Computed values

ZnLa6Se5 (space group No. 12)
functional: r²SCAN+rVV10
plasma energy: 2.51 eV
root-mean-square Fermi velocity: 3.71 ×10⁵ m/s
figure of merit ρ0λ: 31.3 ×10⁻¹⁶ Ω m²
smallest intraband plasma frequency: 2.39 eV
ωp,max: 2.58 eV
ρλ along the most favorable axis: 30.2 ×10⁻¹⁶ Ω m²

Ir2CoCr (space group No. 38)
functional: DFT (r2SCAN)
plasma energy: 4.36 eV
root-mean-square Fermi velocity: 3.50 ×10⁵ m/s
figure of merit ρ0λ: 10.0 ×10⁻¹⁶ Ω m²
smallest intraband plasma frequency: 4.24 eV
ωp,max: 4.58 eV
ρλ along the most favorable axis: 8.29 ×10⁻¹⁶ Ω m²

AlFeHf2 (space group No. 123)
functional: DFT (r2SCAN)
plasma energy: 2.90 eV
root-mean-square Fermi velocity: 3.34 ×10⁵ m/s
figure of merit ρ0λ: 21.4 ×10⁻¹⁶ Ω m²
smallest intraband plasma frequency: 2.12 eV
ωp,max: 3.22 eV
ρλ along the most favorable axis: 17.9 ×10⁻¹⁶ Ω m²

Au4PtBa7 (space group No. 8)
functional: DFT (r2SCAN)
plasma energy: 1.94 eV
root-mean-square Fermi velocity: 3.01 ×10⁵ m/s
figure of merit ρ0λ: 42.5 ×10⁻¹⁶ Ω m²
smallest intraband plasma frequency: 1.64 eV
ωp,max: 2.30 eV
ρλ along the most favorable axis: 31.5 ×10⁻¹⁶ Ω m²

Pt2La5 (space group No. 15)
functional: DFT (r2SCAN)
plasma energy: 1.81 eV
root-mean-square Fermi velocity: 1.87 ×10⁵ m/s
figure of merit ρ0λ: 30.5 ×10⁻¹⁶ Ω m²
smallest intraband plasma frequency: 1.71 eV
ωp,max: 1.90 eV
ρλ along the most favorable axis: 27.7 ×10⁻¹⁶ Ω m²

Zn3Rh2Ti4 (space group No. 12)
functional: DFT (r2SCAN)
plasma energy: 2.11 eV
root-mean-square Fermi velocity: 2.12 ×10⁵ m/s
figure of merit ρ0λ: 25.7 ×10⁻¹⁶ Ω m²
smallest intraband plasma frequency: 1.74 eV
ωp,max: 2.54 eV
ρλ along the most favorable axis: 18.3 ×10⁻¹⁶ Ω m²

Sr2AgAu3Bi4 (space group P-4m2)
functional: r²SCAN+rVV10
plasma energy: 3.89 eV
root-mean-square Fermi velocity: 7.71 ×10⁵ m/s
figure of merit ρ0λ: 26.7 ×10⁻¹⁶ Ω m²
smallest intraband plasma frequency: 2.48 eV
ωp,max: 4.43 eV
ρλ along the most favorable axis: 21.2 ×10⁻¹⁶ Ω m²

SnLaO (space group No. 129)
functional: DFT (r2SCAN)
plasma energy: 4.44 eV
root-mean-square Fermi velocity: 9.23 ×10⁵ m/s
figure of merit ρ0λ: 25.4 ×10⁻¹⁶ Ω m²
smallest intraband plasma frequency: 1.23 eV
ωp,max: 5.37 eV
ρλ along the most favorable axis: 18.1 ×10⁻¹⁶ Ω m²

TlSb (space group C2/m)
functional: r²SCAN+rVV10
plasma energy: 4.04 eV
root-mean-square Fermi velocity: 8.12 ×10⁵ m/s
figure of merit ρ0λ: 26.0 ×10⁻¹⁶ Ω m²
smallest intraband plasma frequency: 3.02 eV
ωp,max: 4.54 eV
ρλ along the most favorable axis: 22.1 ×10⁻¹⁶ Ω m²

BaAu2As2 (space group C2/m)
functional: DFT (r2SCAN)
plasma energy: 3.10 eV
root-mean-square Fermi velocity: 4.71 ×10⁵ m/s
figure of merit ρ0λ: 26.3 ×10⁻¹⁶ Ω m²
smallest intraband plasma frequency: 2.49 eV
ωp,max: 3.78 eV
ρλ along the most favorable axis: 19.3 ×10⁻¹⁶ Ω m²

cubic VPbO3
functional: r²SCAN+U
plasma energy: 3.19 eV
root-mean-square Fermi velocity: 3.93 ×10⁵ m/s
figure of merit ρ0λ: 19.2 ×10⁻¹⁶ Ω m²
current spin polarisation P: 100 %

NbTiSc (space group No. 129)
functional: DFT (r2SCAN)
plasma energy: 2.83 eV
root-mean-square Fermi velocity: 2.76 ×10⁵ m/s
figure of merit ρ0λ: 17.6 ×10⁻¹⁶ Ω m²
smallest intraband plasma frequency: 1.45 eV
ωp,max: 3.31 eV
ρλ along the most favorable axis: 13.2 ×10⁻¹⁶ Ω m²

ReMgYb2O6 (space group No. 14)
functional: DFT (r2SCAN)
plasma energy: 0.64 eV
root-mean-square Fermi velocity: 0.56 ×10⁵ m/s
figure of merit ρ0λ: 75.6 ×10⁻¹⁶ Ω m²
smallest intraband plasma frequency: 0.37 eV
ωp,max: 0.84 eV
ρλ along the most favorable axis: 45.3 ×10⁻¹⁶ Ω m²

La6Ag3Ga (space group P21/m)
functional: DFT (r2SCAN)
plasma energy: 1.54 eV
root-mean-square Fermi velocity: 1.79 ×10⁵ m/s
figure of merit ρ0λ: 40.5 ×10⁻¹⁶ Ω m²
smallest intraband plasma frequency: 1.38 eV
ωp,max: 1.73 eV
ρλ along the most favorable axis: 33.3 ×10⁻¹⁶ Ω m²

Zn2Sc5Sb (space group No. 140)
functional: DFT (r2SCAN)
plasma energy: 1.77 eV
root-mean-square Fermi velocity: 1.87 ×10⁵ m/s
figure of merit ρ0λ: 32.6 ×10⁻¹⁶ Ω m²
smallest intraband plasma frequency: 1.63 eV
ωp,max: 2.03 eV
ρλ along the most favorable axis: 24.3 ×10⁻¹⁶ Ω m²

Al2Zr2Y (space group No. 127)
functional: DFT (r2SCAN)
plasma energy: 3.73 eV
root-mean-square Fermi velocity: 3.87 ×10⁵ m/s
figure of merit ρ0λ: 14.5 ×10⁻¹⁶ Ω m²
smallest intraband plasma frequency: 2.49 eV
ωp,max: 5.42 eV
ρλ along the most favorable axis: 7.68 ×10⁻¹⁶ Ω m²